[bond-order (force field)] Cd3Se2Te (Cmc21), +2% biaxial strain in the (010) plane: energy relative to the unstrained cell = 6.131 meV/atom, mean in-plane stress, positive in tension = 1.608 GPa
[DFT-PBE] AgAu2 (Cmcm), -0.5% isotropic strain within the (001) plane: lattice constant a = 4.152 Å, lattice constant b = 12.30 Å, lattice constant c = 4.188 Å, density = 15.58 g/cm³, mean distance to the nearest neighbour = 2.912 Å, shortest distance from Ag to its first shell of neighbours = 2.912 Å
[rev-vdW-DF2] YGe2SbTe5 (P3m1), +1.5% isotropic strain within the (0001) plane: volume = 30.8 Å³/atom
[DFT-PBE] cubic perovskite BaZrO3, 8 GPa, initial space group Pm-3m: calculated smallest direct gap = 3.468 eV; vs measured: BaZrO3 (cubic perovskite, Pm-3m) at ambient pressure: smallest direct gap 5.3 eV (Γ-Γ)
[DFT-r2SCAN] Bi2CrNiO6 (C2/c): calculated gap between filled and empty bands at the mesh's k-points, which can be wider than the band gap (0 if under 0.1 eV) = 0.00 eV
[DFT-PBEsol] rhombohedral AgBiSe2 (R-3m): formation energy = -0.26 eV/atom; vs measured: AgBiSe2 (P-3m1): formation enthalpy -94.1 kJ/mol, or -0.244 eV/atom (298 K, EMF)
[DFT-PBEsol] SnSiSe4 (C2), -3% isotropic strain within the (010) plane: lattice constant a = 5.607 Å, lattice constant b = 12.02 Å, lattice constant c = 10.51 Å, density = 4.359 g/cm³, mean distance to the nearest neighbour = 2.351 Å, shortest distance from Si to its first shell of neighbours = 2.265 Å
[DFT-r2SCAN] D03 Fe3Al, pressurized to 5 GPa (remark: doubtful: the average over energy may be far from the value at the Fermi level itself, and can even change the other way): density of states within about 0.2 eV of the Fermi level = 0.937 states/eV per atom, spin polarisation near the Fermi level = -63.02 %
[DFT-r2SCAN] B2 RuAl (Pm-3m), +1% biaxial strain in the (111) plane: lowest optical phonon at the zone centre (negative if imaginary) = 308.8 cm⁻¹
[DFT (LDA)] Bi2SiO5 (Cmc21): formation energy = -2.22 eV/atom
[optB88-vdW] Hf2ZrSe4Te2 (P3m1), +2% biaxial strain in the (0001) plane: density of states within about 0.2 eV of the Fermi level = 0.198 states/eV per atom
[revPBE] InBP2 (P-4m2): elastic constant C33 = 181.8 GPa, elastic constant C44 = 63.93 GPa
[PBE0] InGaAl2N4 (P-42m): calculated smallest direct gap = 3.836 eV
[optB88-vdW] WMoP2I2 (Pmc21), at 4 GPa: volume = 21.7 Å³/atom
[DFT-PBEsol] RuCo3Si8 (C2/m): volume = 13.0 Å³/atom
[PBE0@PBE] Cd6Se5Te (R3): calculated smallest direct gap = 2.203 eV